| Crystal | Symmetry | System | Method | Remark | Result |
|---|---|---|---|---|---|
| tetragonal Y-Zn-Ga compound YZn2Ga2 | P4/nmm | - | SCAN | - | mean density of states in a window of roughly ±0.4 eV centred on EF 0.241 states/eV per atom |
| monoclinic yttrium iron carbide (YFeC2) | Cc | - | DFT (r2SCAN) | - | mean density of states in a window of roughly ±0.4 eV centred on EF 0.548 states/eV per atom |
| tetragonal Ti-Co-Al compound Ti2CoAl2 | I4mm | - | optB88-vdW | - | mean density of states in a window of roughly ±0.4 eV centred on EF 0.830 states/eV per atom |
| hexagonal Ba-Pt-Au-Zn compound Ba4Pt2AuZn | P-6m2 | - | r2SCAN+SOC | - | mean density of states in a window of roughly ±0.4 eV centred on EF 0.720 states/eV per atom |
| tetragonal niobium sulfide (Nb2S) | P4/nmm | - | rev-vdW-DF2 | - | mean density of states in a window of roughly ±0.4 eV centred on EF 0.593 states/eV per atom |
| tetragonal Y-In-Al compound YInAl2 | P4/mmm | - | optB88-vdW+U | - | mean density of states in a window of roughly ±0.4 eV centred on EF 0.369 states/eV per atom |
| Zr2Mn2GaGeC2 | P3m1 | 2 + 2 superlattice | DFT (PBEsol) | - | mean density of states in a window of roughly ±0.4 eV centred on EF 0.548 states/eV per atom; spin polarization ratio near the Fermi energy -20.22 %; highest spin moment of any atom 1.406 μ_B |
| hexagonal barium strontium zirconium arsenide (BaSrZr2As4) | P-6m2 | 1 + 1 superlattice | DFT (PBEsol) | - | mean density of states in a window of roughly ±0.4 eV centred on EF 0.224 states/eV per atom |
| orthorhombic SrNiRuSiGe | Imm2 | 1 + 1 superlattice | TM | - | mean density of states in a window of roughly ±0.4 eV centred on EF 0.428 states/eV per atom |
| rhombohedral Sc2GeS | R-3m | - | SCAN+rVV10 | - | mean density of states in a window of roughly ±0.4 eV centred on EF 0.321 states/eV per atom |
| trigonal zirconium vanadium telluride (ZrVTe4) | P-3m1 | 2 + 2 superlattice | r2SCAN+rVV10 | - | mean density of states in a window of roughly ±0.4 eV centred on EF 0.564 states/eV per atom; spin polarization ratio near the Fermi energy 54.36 %; highest spin moment of any atom 1.722 μ_B |
| body-centered cubic gold | - | - | WC | - | mean density of states in a window of roughly ±0.4 eV centred on EF 0.285 states/eV per atom |
| monoclinic titanium vanadium boride (TiVB2) | P21/m | 4 + 4 superlattice | DFT (LDA) | - | mean density of states in a window of roughly ±0.4 eV centred on EF 0.460 states/eV per atom |
| ScTiCuAl3 | P3m1 | 1 + 1 superlattice | OFR2 | - | mean density of states in a window of roughly ±0.4 eV centred on EF 0.528 states/eV per atom |
| rhombohedral Ca-Zn-Al compound Ca4Zn2Al | R-3m | - | r2SCAN+SOC | - | mean density of states in a window of roughly ±0.4 eV centred on EF 0.629 states/eV per atom |
| orthorhombic hafnium tantalum tungsten silicide (HfTaW2Si2) | Fmm2 | - | optB88-vdW | - | mean density of states in a window of roughly ±0.4 eV centred on EF 0.679 states/eV per atom |
| cubic manganese vanadium iron silicide (MnVFeSi) | F-43m | 1 + 1 superlattice | hybrid DFT (HSE06) | not the ground state; doubtful | mean density of states in a window of roughly ±0.4 eV centred on EF 0.474 states/eV per atom; spin polarization ratio near the Fermi energy -39.91 %; highest spin moment of any atom 3.600 μ_B |
| tetragonal Sc-Au-Cd compound Sc2AuCd | P4/mmm | - | DFT (PBEsol) | - | mean density of states in a window of roughly ±0.4 eV centred on EF 0.924 states/eV per atom |
| orthorhombic Sr-Au-Sn compound SrAuSn2 | Cmcm | - | N12 | - | mean density of states in a window of roughly ±0.4 eV centred on EF 0.361 states/eV per atom |
| tetragonal Nb-Pd compound Nb5Pd | P4/mmm | - | SCAN | - | mean density of states in a window of roughly ±0.4 eV centred on EF 0.992 states/eV per atom |
| tetragonal strontium calcium rhodium oxide (SrCaRh2O2) | P-4m2 | 1 + 1 superlattice | TM | - | mean density of states in a window of roughly ±0.4 eV centred on EF 0.732 states/eV per atom |
| KDyO2 | R-3m | - | PBEsol+SOC | doubtful | mean density of states in a window of roughly ±0.4 eV centred on EF 1.173 states/eV per atom |
| MoMnFeGa | F-43m | - | DFT (r2SCAN) | - | mean density of states in a window of roughly ±0.4 eV centred on EF 0.353 states/eV per atom |
| hexagonal Ti4GeB2P | P-6m2 | - | DFT (LDA) | - | mean density of states in a window of roughly ±0.4 eV centred on EF 0.494 states/eV per atom |